DFT results

According to r2SCAN, YPd7Sb2 (space group I4/mmm) has a shear modulus of elasticity of 33.2 GPa, a Young's modulus of 91.8 GPa, a Poisson's ratio (μ) of 0.38, a D_calc of 9.69 g/cm3, a bulk modulus (K) of 130 GPa and a universal anisotropy index A^U of 2.0.
According to r²SCAN+rVV10, Y₃Se (space group R3̄m) has a shear modulus of elasticity of 33.1 GPa, a Young's modulus of 82.6 GPa, a Poisson's ratio (μ) of 0.25, a D_calc of 4.83 g/cm3, a bulk modulus (K) of 54.0 GPa and a universal anisotropy index A^U of 1.3.
According to r2SCAN, IrCu₇ (space group Fm3̄m) has a shear modulus of elasticity of 61.6 GPa, a Young's modulus of 166 GPa, a Poisson's ratio (μ) of 0.35, a D_calc of 11.1 g/cm3, a bulk modulus (K) of 187 GPa and a universal anisotropy index A^U of 1.9.
According to r2SCAN, RhGa₂Ge (space group Cmcm) has a shear modulus of elasticity of 37.4 GPa, a Young's modulus of 101 GPa, a Poisson's ratio (μ) of 0.35, a D_calc of 8.14 g/cm3, a bulk modulus (K) of 106 GPa and a universal anisotropy index A^U of 2.4.
At the r²SCAN+rVV10 level, C7H6Cl2O3S (space group P-1) shows a shear modulus of elasticity of 4.2 GPa, a Young's modulus of 11.4 GPa, a Poisson's ratio (μ) of 0.37, a D_calc of 1.77 g/cm3, a bulk modulus (K) of 13.6 GPa and a universal anisotropy index A^U of 5.2.
According to r2SCAN, CsRhMo₂O₈ (space group P3̄m1) has a shear modulus of elasticity of 19.6 GPa, a Young's modulus of 49.2 GPa, a Poisson's ratio (μ) of 0.26, a D_calc of 4.06 g/cm3, a bulk modulus (K) of 24.3 GPa and a universal anisotropy index A^U of 1.6.
According to r2SCAN, WCo₂Ni (space group I4/mmm) has a shear modulus of elasticity of 122 GPa, a Young's modulus of 308 GPa, a Poisson's ratio (μ) of 0.26, a D_calc of 12.8 g/cm3, a bulk modulus (K) of 215 GPa and a universal anisotropy index A^U of 1.2.
At the r²SCAN+rVV10 level, Nb₃SbTe₃ (space group P6₃/m) shows a shear modulus of elasticity of 41.5 GPa, a Young's modulus of 104 GPa, a Poisson's ratio (μ) of 0.26, a D_calc of 7.25 g/cm3, a bulk modulus (K) of 70.7 GPa and a universal anisotropy index A^U of 0.72.
At the r2SCAN level, Ti6Ta2Mo (space group P-3) shows a shear modulus of elasticity of 48.2 GPa, a Young's modulus of 130 GPa, a Poisson's ratio (μ) of 0.35, a D_calc of 8.02 g/cm3, a bulk modulus (K) of 143 GPa and a universal anisotropy index A^U of 0.80.
According to r2SCAN, SrNi₂RuGa₄ (space group R3̄m) has a shear modulus of elasticity of 52.7 GPa, a Young's modulus of 132 GPa, a Poisson's ratio (μ) of 0.25, a D_calc of 7.13 g/cm3, a bulk modulus (K) of 85.2 GPa and a universal anisotropy index A^U of 0.99.
According to r2SCAN, Ca₂IrPdP₂ (space group Pmc2₁) has a shear modulus of elasticity of 41.3 GPa, a Young's modulus of 108 GPa, a Poisson's ratio (μ) of 0.31, a D_calc of 6.22 g/cm3, a bulk modulus (K) of 89.7 GPa and a universal anisotropy index A^U of 0.68.
According to r2SCAN, nickel digermanide (space group Fm3̄m) has a shear modulus of elasticity of 37.9 GPa, a Young's modulus of 103 GPa, a Poisson's ratio (μ) of 0.36, a D_calc of 7.39 g/cm3, a bulk modulus (K) of 122 GPa and a universal anisotropy index A^U of 0.07.
According to r2SCAN, BiAlO₄ (space group Cmmm) has a shear modulus of elasticity of 101 GPa, a Young's modulus of 259 GPa, a Poisson's ratio (μ) of 0.28, a D_calc of 7.44 g/cm3, a bulk modulus (K) of 193 GPa and a universal anisotropy index A^U of 1.5.
At the r2SCAN level, ScZn₂ (space group P6₃/mmc) shows a shear modulus of elasticity of 59.2 GPa, a Young's modulus of 146 GPa, a Poisson's ratio (μ) of 0.23, a D_calc of 5.89 g/cm3, a bulk modulus (K) of 91.8 GPa and a universal anisotropy index A^U of 0.00.
According to r2SCAN, apatite-type Eu₅(PO₄)₃Cl has a shear modulus of elasticity of 41.0 GPa, a Young's modulus of 105 GPa, a Poisson's ratio (μ) of 0.28, a D_calc of 5.95 g/cm3, a bulk modulus (K) of 76.7 GPa and a universal anisotropy index A^U of 0.07.
At the r2SCAN level, NbVSnC (space group P3̄m1) shows a shear modulus of elasticity of 80.2 GPa, a Young's modulus of 205 GPa, a Poisson's ratio (μ) of 0.28, a D_calc of 7.73 g/cm3, a bulk modulus (K) of 156 GPa and a universal anisotropy index A^U of 0.07.